Computed values

Q: What does r2SCAN give for monoclinic Pd4AuSn (No. 12)?
A: The reflectance (λ = 450 nm) is 52 %, the reflectance (λ = 550 nm) is 58 %, the reflectance (λ = 633 nm) is 62 % and the reflectance (λ = 650 nm) is 63 %.

Q: What does r2SCAN give for orthorhombic Hf4BN2 (No. 63)?
A: The reflectance (λ = 450 nm) is 41 %, the reflectance (λ = 550 nm) is 47 %, the reflectance (λ = 633 nm) is 52 % and the reflectance (λ = 650 nm) is 53 %.